First-principles data

| crystal | system | functional | remark | vertical defect level above the valence band edge of amorphous Si<sub>3</sub>N<sub>4</sub>, charge state +2 to +1 [eV] | Franck-Condon relaxation energy in charge state +1 after the vertical transition from +2 [eV] | mass-weighted displacement ΔQ between charge states +2 and +1 [amu^½ Å] |
|---|---|---|---|---|---|---|
| near-interface O vacancy in SiO<sub>2</sub>/Si<sub>3</sub>N<sub>4</sub> | 5.2 Å into the amorphous SiO2 from interface 2, at a site bonded to 2 Si | hybrid DFT (HSE06) | one site in one model; a metastable level; not converged with the cell's size; this method missed its lab check | 3.65 | 2.49 | 4.1 |